Relaxed structures from a DFT study of Ar at the Σ5 (310)[001] symmetric tilt grain boundary in fcc Cu

They can include metastable forms and reference structures, such as a clean host or a free molecule. Learned potentials proposed many of the starting structures, and made any amorphous part.

A periodic cell (ArCu159), relaxed in r2SCAN with the first 24 atoms held:
160
Lattice="7.1513 5.6536 0 -7.1513 5.6536 0 0 0 23.2678" pbc="T T T"
Cu 0.894 0.896 0
Cu -4.469 4.713 0
Cu -0.894 4.713 0
Cu 2.682 4.714 0
Cu -2.682 6.549 0
Cu 0.894 6.549 0
Cu 4.47 6.549 0
Cu -0.894 10.367 0
Cu -2.681 3.13 1.147
Cu 0.894 3.131 1.147
Cu -2.682 8.784 1.147
Cu 0.894 8.784 1.147
Cu -0.894 1.404 1.563
Cu -4.469 7.059 1.563
Cu -0.894 7.058 1.563
Cu 2.682 7.058 1.563
Cu -0.894 1.404 21.704
Cu -4.469 7.059 21.704
Cu -0.894 7.058 21.704
Cu 2.682 7.058 21.704
Cu -2.681 3.13 22.12
Cu 0.894 3.131 22.12
Cu -2.682 8.784 22.12
Cu 0.894 8.784 22.12
Cu -6.255 5.356 2.089
Cu -2.683 5.356 2.09
Cu 0.892 5.356 2.088
Cu 4.47 5.357 2.087
Cu -4.468 3.696 2.693
Cu -0.895 3.697 2.694
Cu 2.679 3.698 2.689
Cu -0.891 9.349 2.691
Cu 0.893 1.953 3.277
Cu -2.682 7.605 3.279
Cu 0.895 7.606 3.277
Cu 4.469 7.605 3.276
Cu -4.468 5.93 3.814
Cu -0.893 5.93 3.814
Cu 2.68 5.929 3.809
Cu 6.26 5.929 3.811
Cu -2.682 4.238 4.373
Cu 0.89 4.237 4.369
Cu 4.471 4.237 4.353
Cu 0.9 9.892 4.369
Cu -0.898 2.538 4.949
Cu 2.679 2.537 4.946
Cu -0.887 8.191 4.946
Cu 2.688 8.192 4.948
Cu 0.892 0.839 5.513
Cu -2.68 6.489 5.518
Cu 0.898 6.492 5.512
Cu 4.47 6.487 5.508
Cu -4.462 4.805 6.072
Cu -0.898 4.805 6.071
Cu 2.688 4.798 6.052
Cu -0.896 10.452 6.053
Cu -2.682 3.108 6.637
Cu 0.885 3.103 6.623
Cu -2.68 8.765 6.6
Cu 0.904 8.756 6.625
Cu -0.909 1.397 7.204
Cu 2.7 7.049 7.204
Cu -4.474 7.063 7.203
Cu -0.886 7.062 7.202
Cu -6.275 5.357 7.743
Cu 0.914 5.358 7.741
Cu 4.472 5.35 7.767
Cu -2.68 5.379 7.8
Cu -4.461 3.679 8.314
Cu -0.897 3.681 8.313
Cu 2.68 3.694 8.297
Cu -0.888 9.345 8.3
Cu -2.68 7.661 8.831
Cu 0.859 1.94 8.858
Cu 0.933 7.594 8.86
Cu 4.473 7.571 8.898
Cu -4.518 5.938 9.45
Cu -0.842 5.939 9.452
Cu 2.696 5.926 9.506
Cu 6.25 5.925 9.506
Cu -2.68 4.17 10.012
Cu 0.873 4.29 10.016
Cu 0.921 9.942 10.016
Cu 4.472 4.238 10.052
Cu 2.519 2.582 10.435
Cu -0.726 8.234 10.44
Cu -0.884 2.482 10.475
Cu 2.679 8.137 10.478
Cu 0.893 0.906 11.627
Cu -4.498 4.661 11.632
Cu -0.858 4.66 11.633
Cu 2.679 4.753 11.631
Cu 0.9 6.56 11.644
Cu 4.473 6.573 11.638
Ar -2.681 6.816 11.635
Cu -0.884 10.408 11.632
Cu -0.881 2.483 12.79
Cu 2.526 2.582 12.829
Cu 2.678 8.137 12.792
Cu -0.731 8.238 12.832
Cu 4.475 4.241 13.216
Cu 0.874 4.288 13.248
Cu 0.922 9.94 13.248
Cu -2.676 4.166 13.251
Cu -4.517 5.936 13.815
Cu -0.842 5.936 13.815
Cu 2.694 5.926 13.761
Cu 6.253 5.924 13.761
Cu 0.863 1.941 14.405
Cu 0.933 7.594 14.406
Cu 4.475 7.569 14.365
Cu -2.677 7.662 14.438
Cu -4.461 3.679 14.953
Cu -0.896 3.68 14.952
Cu 2.682 3.694 14.97
Cu -0.886 9.347 14.971
Cu -6.272 5.357 15.524
Cu -2.68 5.378 15.466
Cu 0.916 5.358 15.523
Cu 4.472 5.351 15.5
Cu -0.907 1.398 16.062
Cu -4.472 7.061 16.064
Cu -0.885 7.062 16.064
Cu 2.701 7.05 16.062
Cu -2.678 3.108 16.629
Cu 0.888 3.103 16.642
Cu 0.907 8.756 16.642
Cu -2.679 8.767 16.668
Cu -4.462 4.805 17.196
Cu -0.897 4.805 17.196
Cu 2.688 4.799 17.215
Cu -0.895 10.453 17.216
Cu -2.679 6.487 17.746
Cu 0.894 0.839 17.755
Cu 0.9 6.492 17.753
Cu 4.472 6.488 17.758
Cu -0.897 2.538 18.319
Cu 2.68 2.537 18.32
Cu -0.889 8.191 18.321
Cu 2.689 8.192 18.318
Cu -2.679 4.238 18.893
Cu 0.89 4.237 18.897
Cu 4.472 4.239 18.914
Cu 0.9 9.891 18.898
Cu -4.468 5.929 19.453
Cu -0.893 5.93 19.452
Cu 2.681 5.93 19.458
Cu 6.261 5.93 19.458
Cu 0.894 1.953 19.99
Cu -2.68 7.604 19.987
Cu 0.896 7.607 19.989
Cu 4.471 7.606 19.991
Cu -4.467 3.696 20.574
Cu -0.895 3.697 20.575
Cu 2.68 3.696 20.577
Cu -0.891 9.35 20.577
Cu -6.255 5.357 21.179
Cu -2.68 5.357 21.176
Cu 0.894 5.357 21.177
Cu 4.47 5.357 21.18

A periodic cell (ArCu159), relaxed in r2SCAN with the first 24 atoms held:
160
Lattice="7.1513 5.6536 0 -7.1513 5.6536 0 0 0 23.2678" pbc="T T T"
Cu 0.894 0.896 0
Cu -4.469 4.713 0
Cu -0.894 4.713 0
Cu 2.682 4.714 0
Cu -2.682 6.549 0
Cu 0.894 6.549 0
Cu 4.47 6.549 0
Cu -0.894 10.367 0
Cu -2.681 3.13 1.147
Cu 0.894 3.131 1.147
Cu -2.682 8.784 1.147
Cu 0.894 8.784 1.147
Cu -0.894 1.404 1.563
Cu -4.469 7.059 1.563
Cu -0.894 7.058 1.563
Cu 2.682 7.058 1.563
Cu -0.894 1.404 21.704
Cu -4.469 7.059 21.704
Cu -0.894 7.058 21.704
Cu 2.682 7.058 21.704
Cu -2.681 3.13 22.12
Cu 0.894 3.131 22.12
Cu -2.682 8.784 22.12
Cu 0.894 8.784 22.12
Cu -6.259 5.378 2.095
Cu -2.681 5.378 2.087
Cu 0.896 5.377 2.095
Cu 4.471 5.375 2.096
Cu -4.471 3.739 2.68
Cu -0.892 3.741 2.682
Cu 2.684 3.732 2.698
Cu -0.894 9.386 2.697
Cu 0.898 2.007 3.279
Cu -2.681 7.657 3.291
Cu 0.89 7.66 3.28
Cu 4.47 7.661 3.28
Cu -4.463 5.994 3.818
Cu -0.9 5.995 3.82
Cu 2.684 5.99 3.819
Cu 6.257 5.99 3.819
Cu -2.681 4.325 4.361
Cu 0.892 4.318 4.38
Cu 4.471 4.308 4.388
Cu 0.896 9.971 4.382
Cu -0.886 2.643 4.939
Cu 2.676 8.296 4.94
Cu 2.684 2.629 4.972
Cu -0.894 8.282 4.972
Cu 0.903 0.944 5.502
Cu 0.886 6.6 5.502
Cu 4.47 6.599 5.509
Cu -2.682 6.609 5.553
Cu -4.451 4.934 6.085
Cu -0.909 4.936 6.085
Cu 2.675 4.909 6.072
Cu -0.886 10.561 6.075
Cu -2.679 3.252 6.593
Cu 0.88 3.255 6.652
Cu -2.682 8.861 6.687
Cu 0.907 8.909 6.652
Cu -0.866 1.541 7.168
Cu 2.658 7.196 7.17
Cu -4.473 7.231 7.258
Cu -0.887 7.233 7.26
Cu 4.47 5.467 7.717
Cu -6.216 5.562 7.746
Cu 0.856 5.564 7.747
Cu -2.678 5.586 7.816
Cu 2.657 3.879 8.345
Cu -4.394 3.871 8.362
Cu -0.96 3.869 8.361
Cu -0.867 9.531 8.351
Cu 4.473 7.675 8.687
Cu 0.849 2.194 8.891
Cu 0.947 7.855 8.893
Cu 2.587 6.133 9.515
Cu 6.352 6.131 9.504
Cu -4.6 6.171 9.61
Cu -0.747 6.178 9.623
Cu 0.879 4.509 9.925
Cu 0.915 10.172 9.927
Cu 4.471 4.813 10.025
Cu -2.673 4.573 10.062
Ar -2.68 7.908 10.136
Cu -1.318 2.56 10.51
Cu 3.121 8.217 10.514
Cu 1.02 2.664 11.257
Cu 0.783 8.325 11.257
Cu 2.68 4.563 11.604
Cu -0.883 10.218 11.603
Cu -4.503 4.598 11.667
Cu -0.847 4.595 11.668
Cu 4.473 6.406 11.933
Cu -6.262 6.178 12.084
Cu 0.908 6.183 12.079
Cu -2.675 6.168 12.206
Cu -0.865 2.303 12.819
Cu 2.767 2.287 12.804
Cu -0.966 7.942 12.801
Cu 2.663 7.958 12.818
Cu -2.676 3.958 13.24
Cu 4.475 4.069 13.233
Cu 0.941 4.015 13.326
Cu 0.857 9.668 13.327
Cu 2.714 5.734 13.819
Cu 6.232 5.732 13.817
Cu -4.475 5.716 13.862
Cu -0.879 5.716 13.861
Cu 0.916 1.758 14.406
Cu -2.676 7.431 14.443
Cu 0.881 7.412 14.406
Cu 4.473 7.422 14.403
Cu -0.887 3.497 14.99
Cu 2.714 3.503 14.989
Cu -0.918 9.156 14.989
Cu 2.684 9.15 14.989
Cu -6.268 5.198 15.537
Cu -2.677 5.187 15.529
Cu 0.913 5.198 15.537
Cu 4.474 5.205 15.539
Cu -0.889 1.253 16.085
Cu -4.466 6.904 16.106
Cu -0.888 6.903 16.106
Cu 2.685 6.907 16.085
Cu -2.678 2.962 16.659
Cu 0.906 2.962 16.651
Cu -2.678 8.62 16.678
Cu 0.889 8.616 16.651
Cu -4.471 4.675 17.22
Cu -0.887 4.676 17.22
Cu 2.687 4.679 17.226
Cu -0.895 10.333 17.227
Cu 0.892 0.728 17.776
Cu -2.679 6.377 17.773
Cu 0.899 6.382 17.776
Cu 4.472 6.383 17.776
Cu -0.889 2.442 18.329
Cu 2.681 2.443 18.341
Cu -0.891 8.098 18.342
Cu 2.68 8.097 18.33
Cu -2.68 4.156 18.905
Cu 0.895 4.156 18.906
Cu 4.47 4.159 18.916
Cu 0.894 9.81 18.907
Cu -4.468 5.863 19.466
Cu -0.893 5.864 19.466
Cu 2.685 5.866 19.469
Cu 6.257 5.866 19.469
Cu 0.894 1.901 20
Cu -2.682 7.553 19.999
Cu 0.896 7.555 20
Cu 4.47 7.556 19.997
Cu -4.469 3.657 20.574
Cu -0.894 3.656 20.573
Cu 2.681 3.659 20.578
Cu -0.893 9.313 20.578
Cu -6.256 5.336 21.183
Cu -2.68 5.334 21.184
Cu 0.894 5.335 21.183
Cu 4.471 5.336 21.187

A periodic cell (Cu160), relaxed in r2SCAN with the first 24 atoms held:
160
Lattice="7.1513 5.6536 0 -7.1513 5.6536 0 0 0 23.2678" pbc="T T T"
Cu 0.894 0.896 0
Cu -4.469 4.713 0
Cu -0.894 4.713 0
Cu 2.682 4.714 0
Cu -2.682 6.549 0
Cu 0.894 6.549 0
Cu 4.47 6.549 0
Cu -0.894 10.367 0
Cu -2.681 3.13 1.147
Cu 0.894 3.131 1.147
Cu -2.682 8.784 1.147
Cu 0.894 8.784 1.147
Cu -0.894 1.404 1.563
Cu -4.469 7.059 1.563
Cu -0.894 7.058 1.563
Cu 2.682 7.058 1.563
Cu -0.894 1.404 21.704
Cu -4.469 7.059 21.704
Cu -0.894 7.058 21.704
Cu 2.682 7.058 21.704
Cu -2.681 3.13 22.12
Cu 0.894 3.131 22.12
Cu -2.682 8.784 22.12
Cu 0.894 8.784 22.12
Cu -6.269 5.378 2.106
Cu -2.681 5.38 2.09
Cu 0.905 5.378 2.106
Cu 4.47 5.374 2.119
Cu -4.474 3.744 2.688
Cu -0.888 3.744 2.689
Cu 2.688 3.726 2.722
Cu -0.9 9.379 2.721
Cu 0.896 2.01 3.292
Cu -2.682 7.658 3.304
Cu 0.892 7.664 3.293
Cu 4.47 7.666 3.291
Cu -4.468 6 3.826
Cu -0.896 6 3.827
Cu 6.253 5.989 3.849
Cu 2.687 5.989 3.85
Cu -2.68 4.341 4.366
Cu 0.899 4.323 4.406
Cu 4.469 4.297 4.444
Cu 0.89 9.977 4.406
Cu 2.685 2.622 5.013
Cu -0.886 2.659 4.953
Cu -0.897 8.276 5.012
Cu 2.677 8.313 4.952
Cu 0.902 0.954 5.525
Cu 0.887 6.61 5.526
Cu 4.469 6.602 5.53
Cu -2.682 6.625 5.577
Cu 2.68 4.879 6.141
Cu -4.445 4.969 6.104
Cu -0.914 4.97 6.106
Cu -0.896 10.53 6.141
Cu -2.679 3.278 6.597
Cu 0.884 3.276 6.685
Cu 0.904 8.93 6.682
Cu -2.685 8.83 6.795
Cu -0.868 1.54 7.167
Cu 2.659 7.197 7.169
Cu -4.491 7.249 7.344
Cu -0.871 7.256 7.344
Cu 4.468 5.445 7.717
Cu -6.236 5.558 7.752
Cu 0.872 5.565 7.758
Cu -2.678 5.72 7.881
Cu -4.344 3.909 8.337
Cu -1.013 3.904 8.338
Cu 2.72 3.782 8.633
Cu -0.936 9.435 8.64
Cu 4.471 7.637 8.675
Cu 0.812 2.224 8.877
Cu 0.982 7.891 8.875
Cu 6.395 6.183 9.546
Cu 2.54 6.189 9.554
Cu 0.673 4.703 9.927
Cu 1.123 10.365 9.926
Cu 4.467 4.923 9.998
Cu -4.391 6.67 9.983
Cu -0.953 6.668 9.981
Cu -2.675 4.736 10.055
Cu -1.374 2.656 10.483
Cu 3.169 8.314 10.482
Cu -2.672 8.36 10.758
Cu 0.984 2.746 11.168
Cu 0.813 8.404 11.166
Cu 2.67 4.519 11.477
Cu -0.876 10.172 11.471
Cu -4.477 4.643 11.712
Cu -0.875 4.641 11.713
Cu 4.472 6.467 11.908
Cu -6.312 6.223 12.017
Cu 0.956 6.226 12.016
Cu -2.675 6.268 12.02
Cu 2.781 2.274 12.627
Cu -0.98 7.928 12.628
Cu -0.868 2.354 12.782
Cu 2.665 8.008 12.781
Cu 4.475 4.064 13.118
Cu -2.678 4.039 13.258
Cu 0.954 4.053 13.275
Cu 0.842 9.708 13.274
Cu 2.73 5.751 13.74
Cu 6.216 5.751 13.739
Cu -4.465 5.771 13.843
Cu -0.889 5.77 13.842
Cu 0.932 1.793 14.34
Cu 0.866 7.448 14.34
Cu -2.676 7.456 14.372
Cu 4.474 7.457 14.363
Cu 2.724 3.51 14.904
Cu -0.926 9.165 14.906
Cu -0.876 3.532 14.958
Cu 2.672 9.185 14.957
Cu -6.281 5.228 15.491
Cu -2.677 5.226 15.511
Cu 0.926 5.228 15.49
Cu 4.474 5.216 15.468
Cu -0.887 1.277 16.03
Cu 2.682 6.931 16.031
Cu -4.467 6.935 16.072
Cu -0.888 6.935 16.072
Cu -2.678 2.987 16.622
Cu 0.913 2.986 16.611
Cu -2.678 8.638 16.631
Cu 0.881 8.64 16.612
Cu -4.478 4.699 17.19
Cu -0.882 4.699 17.191
Cu 2.692 4.693 17.18
Cu -0.901 10.347 17.18
Cu 0.887 0.747 17.744
Cu 0.904 6.4 17.743
Cu 4.471 6.4 17.729
Cu -2.68 6.398 17.755
Cu -0.888 2.457 18.298
Cu 2.682 2.459 18.317
Cu -0.893 8.112 18.316
Cu 2.679 8.111 18.298
Cu -2.681 4.168 18.881
Cu 0.9 4.169 18.881
Cu 4.47 4.171 18.887
Cu 0.89 9.823 18.882
Cu -4.473 5.874 19.449
Cu -0.889 5.873 19.449
Cu 2.687 5.875 19.443
Cu 6.253 5.875 19.444
Cu 0.893 1.909 19.985
Cu -2.681 7.562 19.988
Cu 0.897 7.563 19.984
Cu 4.47 7.564 19.978
Cu -4.47 3.659 20.558
Cu -0.894 3.659 20.558
Cu 2.681 3.663 20.565
Cu -0.894 9.316 20.565
Cu -6.258 5.339 21.172
Cu -2.681 5.337 21.171
Cu 0.896 5.339 21.171
Cu 4.47 5.34 21.173

A periodic cell (ArCu159), relaxed in r2SCAN with the first 24 atoms held:
160
Lattice="7.1513 5.6536 0 -7.1513 5.6536 0 0 0 23.2678" pbc="T T T"
Cu 0.894 0.896 0
Cu -4.469 4.713 0
Cu -0.894 4.713 0
Cu 2.682 4.714 0
Cu -2.682 6.549 0
Cu 0.894 6.549 0
Cu 4.47 6.549 0
Cu -0.894 10.367 0
Cu -2.681 3.13 1.147
Cu 0.894 3.131 1.147
Cu -2.682 8.784 1.147
Cu 0.894 8.784 1.147
Cu -0.894 1.404 1.563
Cu -4.469 7.059 1.563
Cu -0.894 7.058 1.563
Cu 2.682 7.058 1.563
Cu -0.894 1.404 21.704
Cu -4.469 7.059 21.704
Cu -0.894 7.058 21.704
Cu 2.682 7.058 21.704
Cu -2.681 3.13 22.12
Cu 0.894 3.131 22.12
Cu -2.682 8.784 22.12
Cu 0.894 8.784 22.12
Cu -6.253 5.358 2.084
Cu -2.677 5.356 2.091
Cu 0.89 5.356 2.091
Cu 4.465 5.358 2.082
Cu -4.465 3.698 2.689
Cu -0.893 3.694 2.695
Cu 2.678 3.699 2.69
Cu -0.893 9.357 2.68
Cu 0.895 1.954 3.275
Cu -2.679 7.608 3.275
Cu 0.894 7.609 3.275
Cu 4.468 7.607 3.274
Cu -4.461 5.931 3.806
Cu -0.893 5.927 3.82
Cu 2.676 5.931 3.806
Cu 6.259 5.935 3.796
Cu -2.677 4.235 4.375
Cu 0.89 4.234 4.377
Cu 4.466 4.245 4.352
Cu 0.901 9.9 4.352
Cu -0.893 2.537 4.95
Cu 2.683 2.539 4.942
Cu -0.891 8.2 4.93
Cu 2.684 8.193 4.943
Cu 0.901 0.841 5.499
Cu -2.678 6.492 5.512
Cu 0.893 6.491 5.511
Cu 4.466 6.494 5.5
Cu -0.89 10.481 6.026
Cu -4.46 4.803 6.059
Cu -0.892 4.789 6.082
Cu 2.675 4.803 6.056
Cu -2.689 3.095 6.642
Cu 0.903 3.095 6.642
Cu -2.681 8.786 6.59
Cu 0.896 8.786 6.591
Cu -0.891 1.405 7.199
Cu -4.478 7.053 7.195
Cu -0.891 7.067 7.184
Cu 2.695 7.055 7.195
Cu -6.237 5.391 7.746
Cu 4.453 5.391 7.745
Cu -2.691 5.349 7.771
Cu 0.908 5.349 7.769
Cu -0.892 9.401 8.25
Cu -0.889 3.606 8.319
Cu -4.469 3.708 8.329
Cu 2.686 3.709 8.326
Cu -2.704 7.655 8.755
Cu 0.922 7.655 8.757
Cu 0.942 1.944 8.935
Cu 4.428 7.599 8.935
Cu -0.89 5.774 9.365
Cu 6.26 5.975 9.443
Cu -4.371 5.968 9.552
Cu 2.592 5.968 9.553
Cu 4.47 4.402 9.984
Cu 0.9 10.058 9.989
Cu -2.693 4.214 10.104
Cu 0.915 4.211 10.104
Cu -0.892 2.487 10.489
Cu 2.785 2.531 10.477
Cu 2.588 8.184 10.48
Ar -0.888 7.911 10.763
Cu 1.017 1.011 11.572
Cu -0.889 4.707 11.641
Cu 4.352 6.667 11.584
Cu -4.557 4.671 11.654
Cu 2.781 4.671 11.654
Cu 6.261 5.077 11.673
Cu -2.887 6.368 11.954
Cu 1.108 6.367 11.961
Cu -0.89 2.433 12.792
Cu 2.712 2.5 12.809
Cu 2.659 8.157 12.813
Cu -0.887 8.235 13.018
Cu -2.684 4.179 13.216
Cu 0.908 4.179 13.215
Cu 4.517 4.266 13.268
Cu 0.857 9.921 13.267
Cu -4.502 5.904 13.8
Cu -0.891 5.901 13.762
Cu 2.723 5.904 13.799
Cu 6.261 5.927 13.885
Cu 0.905 1.935 14.38
Cu -2.704 7.571 14.404
Cu 0.925 7.573 14.407
Cu 4.468 7.589 14.381
Cu -0.889 3.65 14.941
Cu -4.472 3.668 14.965
Cu 2.691 3.667 14.963
Cu -0.89 9.352 15.057
Cu -2.678 5.332 15.491
Cu 0.898 5.332 15.49
Cu -6.242 5.358 15.543
Cu 4.462 5.358 15.544
Cu -0.891 1.397 16.093
Cu -4.468 7.04 16.077
Cu -0.891 7.032 16.053
Cu 2.688 7.039 16.077
Cu -2.679 3.088 16.641
Cu 0.898 3.087 16.641
Cu -2.688 8.74 16.659
Cu 0.907 8.74 16.66
Cu -4.46 4.787 17.214
Cu -0.891 4.783 17.19
Cu 2.677 4.786 17.212
Cu -0.891 10.454 17.243
Cu -2.675 6.474 17.748
Cu 0.893 6.474 17.748
Cu 0.9 0.831 17.776
Cu 4.469 6.485 17.776
Cu -0.892 2.532 18.329
Cu 2.682 2.528 18.33
Cu -0.892 8.179 18.317
Cu 2.685 8.182 18.33
Cu -2.676 4.228 18.899
Cu 0.891 4.229 18.9
Cu 4.466 4.23 18.909
Cu 0.9 9.884 18.91
Cu -4.462 5.922 19.46
Cu -0.892 5.92 19.452
Cu 2.676 5.922 19.459
Cu 6.258 5.928 19.47
Cu 0.896 1.95 19.998
Cu -2.678 7.6 19.988
Cu 0.891 7.6 19.988
Cu 4.469 7.603 19.998
Cu -4.468 3.694 20.58
Cu -0.894 3.694 20.58
Cu 2.68 3.693 20.578
Cu -0.894 9.346 20.575
Cu -6.255 5.355 21.181
Cu -2.677 5.355 21.179
Cu 0.892 5.356 21.179
Cu 4.468 5.354 21.181

A periodic cell (ArCu160), relaxed in r2SCAN with the first 24 atoms held:
161
Lattice="7.1513 5.6536 0 -7.1513 5.6536 0 0 0 23.2678" pbc="T T T"
Cu 0.894 0.896 0
Cu -4.469 4.713 0
Cu -0.894 4.713 0
Cu 2.682 4.714 0
Cu -2.682 6.549 0
Cu 0.894 6.549 0
Cu 4.47 6.549 0
Cu -0.894 10.367 0
Cu -2.681 3.13 1.147
Cu 0.894 3.131 1.147
Cu -2.682 8.784 1.147
Cu 0.894 8.784 1.147
Cu -0.894 1.404 1.563
Cu -4.469 7.059 1.563
Cu -0.894 7.058 1.563
Cu 2.682 7.058 1.563
Cu -0.894 1.404 21.704
Cu -4.469 7.059 21.704
Cu -0.894 7.058 21.704
Cu 2.682 7.058 21.704
Cu -2.681 3.13 22.12
Cu 0.894 3.131 22.12
Cu -2.682 8.784 22.12
Cu 0.894 8.784 22.12
Cu -6.255 5.362 2.084
Cu -2.686 5.362 2.083
Cu 0.894 5.364 2.075
Cu 4.477 5.361 2.087
Cu -4.471 3.709 2.681
Cu -0.896 3.712 2.674
Cu 2.687 3.71 2.677
Cu -0.891 9.36 2.688
Cu 0.9 1.967 3.275
Cu -2.679 7.619 3.27
Cu 0.891 7.619 3.272
Cu 4.469 7.622 3.259
Cu -4.468 5.945 3.81
Cu -0.897 5.947 3.797
Cu 2.683 5.947 3.791
Cu 6.271 5.946 3.803
Cu 0.892 4.266 4.332
Cu -2.686 4.257 4.357
Cu 4.479 4.254 4.361
Cu 0.902 9.912 4.362
Cu -0.898 2.567 4.918
Cu 2.698 2.563 4.932
Cu -0.892 8.211 4.945
Cu 2.681 8.216 4.927
Cu 0.911 0.869 5.516
Cu -2.678 6.519 5.499
Cu 0.887 6.514 5.499
Cu 4.471 6.522 5.46
Cu -0.908 4.835 6.039
Cu 2.684 4.838 6.019
Cu -0.873 10.48 6.047
Cu -4.459 4.832 6.066
Cu 0.894 3.177 6.541
Cu -2.687 3.133 6.616
Cu -2.667 8.796 6.635
Cu 0.903 8.79 6.606
Cu -0.933 1.433 7.148
Cu -4.425 7.116 7.21
Cu -0.9 7.093 7.212
Cu 2.694 7.082 7.165
Cu 0.872 5.397 7.729
Cu 4.479 5.429 7.667
Cu -6.226 5.404 7.768
Cu -2.654 5.411 7.753
Cu -4.45 3.67 8.305
Cu -0.931 3.749 8.308
Cu 2.68 3.766 8.274
Cu -0.847 9.396 8.308
Cu 0.807 2.069 8.629
Cu 0.918 7.617 8.808
Cu 4.462 7.611 8.902
Cu -2.643 7.732 8.941
Cu -4.343 5.842 9.396
Cu 2.663 5.999 9.47
Cu 6.327 6.013 9.489
Cu -0.992 5.984 9.56
Cu 4.488 4.489 9.837
Cu 0.859 4.482 9.984
Cu -2.685 4.228 10.117
Cu 0.917 9.99 10.054
Cu -0.93 2.563 10.45
Cu -0.643 8.168 10.469
Cu 2.603 8.171 10.483
Ar 1.913 2.114 10.77
Cu -2.74 8.52 11.449
Cu 4.522 6.674 11.494
Cu -1.016 10.331 11.643
Cu -0.814 4.647 11.682
Cu -4.488 4.655 11.681
Cu 2.802 4.847 11.654
Cu 0.928 6.503 11.734
Cu -2.596 6.24 12.007
Cu 0.711 0.573 12.226
Cu -0.903 2.418 12.813
Cu -0.848 8.032 12.829
Cu 2.706 8.041 12.801
Cu 2.702 2.474 13.053
Cu -2.671 4.098 13.256
Cu 0.945 4.196 13.276
Cu 0.873 9.716 13.26
Cu 4.454 4.202 13.414
Cu -4.467 5.816 13.827
Cu -0.852 5.817 13.832
Cu 6.189 5.839 13.88
Cu 2.682 5.862 13.852
Cu 0.855 1.878 14.449
Cu -2.632 7.495 14.424
Cu 0.91 7.505 14.412
Cu 4.463 7.521 14.422
Cu -4.468 3.583 14.975
Cu -0.887 3.597 14.984
Cu -0.88 9.244 15.007
Cu 2.664 3.646 15.089
Cu -6.256 5.281 15.52
Cu -2.673 5.272 15.522
Cu 0.891 5.295 15.564
Cu 4.467 5.307 15.599
Cu -0.902 1.34 16.123
Cu -4.465 6.988 16.076
Cu -0.882 6.981 16.099
Cu 2.678 6.987 16.114
Cu -2.682 3.038 16.667
Cu 0.882 3.041 16.691
Cu -2.671 8.69 16.672
Cu 0.902 8.693 16.665
Cu -4.467 4.745 17.21
Cu -0.898 4.74 17.231
Cu -0.883 10.399 17.236
Cu 2.678 4.755 17.275
Cu 0.902 0.784 17.769
Cu -2.683 6.437 17.766
Cu 0.89 6.445 17.793
Cu 4.468 6.449 17.807
Cu 2.685 2.492 18.336
Cu -0.891 8.149 18.341
Cu 2.681 8.153 18.345
Cu -0.898 2.497 18.354
Cu -2.687 4.203 18.913
Cu 0.888 4.204 18.929
Cu 4.476 4.201 18.92
Cu 0.9 9.855 18.914
Cu -4.468 5.899 19.465
Cu -0.9 5.901 19.47
Cu 2.678 5.905 19.486
Cu 6.264 5.9 19.473
Cu 0.897 1.928 19.999
Cu -2.683 7.582 19.997
Cu 0.892 7.585 20.006
Cu 4.47 7.587 20.011
Cu -4.47 3.682 20.587
Cu -0.898 3.683 20.588
Cu 2.683 3.68 20.581
Cu -0.892 9.334 20.585
Cu -6.254 5.347 21.187
Cu -2.684 5.348 21.187
Cu 0.892 5.348 21.19
Cu 4.472 5.348 21.186
